compound  symmetry  functional  energy above the convex hull [meV/atom]  E_coh [eV per atom]  total density of states (TDOS) at EF [per eV per atom]  unrenormalised electronic heat capacity coefficient [mJ/(mol K²)]  volumetric mass density [g/cc]
SrLaZn3  Cmcm, no. 63  r2SCAN  59  2.29  0.77  9.05  5.43